GaAs, arsenic–boron defect pair (As_{Ga}–B_{Ga}), charge +2, Cs symmetry, local vibrational mode: the 2nd highest of 3; r²SCAN; harmonic wavenumber: 500 cm-1; ω_harm (64-site cell, 1 k-point): 511 cm-1; ω_harm (defect B: ¹¹B → ¹⁰B): 522 cm-1
monoclinic ZrO2, substitutional platinum impurity at the zirconium site (Pt_{Zr}), charge +1, spin 1/2, about C1 symmetry, nucleus: Zr with 7 O at 2.03 to 2.38 Å, 2.38 Å from the atom with the most spin; r2SCAN on HSE06 geometries (remark: not checked against measurements); quadrupole interaction constant eQV_zz/h for zirconium-91: -41.7 MHz
H-covered GaN(000-1) surface, reaction GaCl(g) + H* → GaHCl* (insertion in a surface bond) at a surface N atom, three-quarters of the surface atoms H-terminated, A = 1.05 nm² per cell; transition-state theory on r2SCAN+rVV10 (remark: not checked against measurements); log10(rate/s⁻¹) per free site from the gas at 1 Torr, 700 °C: 1.8; log10(rate/s⁻¹) per free site from the gas at 1 Torr, 900 °C: 2.0; log10(rate/s⁻¹) per free site from the gas at 1 Torr, 1100 °C: 2.2; log10[k(700 °C)/s⁻¹], starting from the adsorbed state: 4.5; log10[k(900 °C)/s⁻¹], starting from the adsorbed state: 5.9; log10[k(1100 °C)/s⁻¹], starting from the adsorbed state: 7.0
a-Ga-Zn-O (cation ratio Ga:Zn = 5:1), O atom (bonded to 2 Ga and 2 Zn; 2.80 Å from the defect) at interstitial H (charge -1; as H on metal; nearest metals Ga at 1.6 Å, Zn at 2.2 Å, Zn at 2.8 Å, Ga at 2.9 Å and Ga at 3.0 Å); LAK on r2SCAN geometries (remark: such values missed their lab check; a learned potential made the glass; usually not the lowest form at this charge; the sign means little, as η is near 1); ¹⁷O quadrupole coupling constant (C_Q): 2.97 MHz
NiSi2 in No. 225, gallium interstitial migration; optB86b-vdW on r2SCAN geometries (remark: not checked against measurements); 3D migration barrier: 1.28 eV; highest saddle-point energy along the Ga diffusion path relative to bulk Ga: 4.92 eV
(CH3)2NNH2* → CH3N(CH2)NH2* + H* on Cp-precovered Ir(111) (1.9 Cp/nm²), simulation cell of 1.61 nm² in the surface plane; r2SCAN+rVV10//rev-vdW-DF2 (remark: the same calculation in rev-vdW-DF2 missed its lab check on clean surfaces' barriers; the layer has a lower arrangement that the search missed); barrier height from the adsorbed reactant to the transition state: 0.74 eV
cleavage of CH3CH2CH3* into CH3CHCH3* and H* on the Al/Cu-terminated (101) surface of θ-phase CuAl2; RPBE//rev-vdW-DF2 (remark: the reactant is unbound in this method, so this means little); barrier height from the adsorbed reactant to the transition state: 1.76 eV
NbSi2 in No. 180, Pt solute, element-rich limits at μi = μi(pure element) or where a vacancy formation energy reaches zero, other compounds neglected; RPBE on r2SCAN geometries (remark: the same calculation in r2SCAN missed its lab check; this route is in doubt); equilibrium activation energy Q for diffusion via Nb vacancies in the Nb-rich limit, measured from its lowest-energy site: 9.60 eV; Q (V_Nb mechanism, equilibrium, Si-rich, from the most stable site): 6.29 eV
tetragonal TiSrO3 in No. 140, substitutional cadmium impurity at the titanium site (Cd_{Ti}), net magnetization 0 μB (q = 0), 1 μB (q = -1); DD-r2SCAN (remark: one charge is never the lowest (negative U); depends on the cell's size; may include a distortion of the host itself); total mass-weighted distortion ΔQ (0/-1): 6.59 amu^½ Å; max. atomic displacement, 0/-1: 0.59 Å
amorphous phase of Si4O5N2, one NH3 molecule, at one cell's bottleneck, in a ring of 7 Si, 3 N and 4 O atoms, centred 1.95 Å from the nearest atom of the undisturbed glass, closest contact H to O 2.32 Å; PBE0-D3(BJ) on r2SCAN+rVV10 geometries (remark: not checked against measurements; a learned potential made the glass); permeation barrier (highest point on the lowest-barrier path through the glass, relative to the free gas): 0.61 eV; overall diffusion barrier along the optimal minimum-energy path (MEP) through the glass, referenced to the lowest-energy site: 2.61 eV
CdTe, tellurium divacancy (Vac_{Te}–Vac_{Te}), charge 0, atom: Cd with 1 Cd at 2.75 Å and 2 Te at 2.99 Å, part of the defect; HSE06 ΔSCF on r2SCAN geometries (remark: such values missed their lab check, which had only other elements); Cd 3d XPS chemical shift relative to the defect-free host: -0.11 eV
clean monoclinic HfO2(-111) surface, one impact of a neutral 25 eV Ar atom, impact at θi = 55°, aimed 1.80 Å off Hf lying 1.2 Å below the top and 1.58 Å off O lying 0.4 Å below the top, slab held at 0 K, at the moment of strongest force on the projectile; PBEsol on r2SCAN geometries (remark: not checked against measurements; one trajectory, not a mean); relative potential energy (reference: substrate at rest, projectile far from the surface): 9.02 eV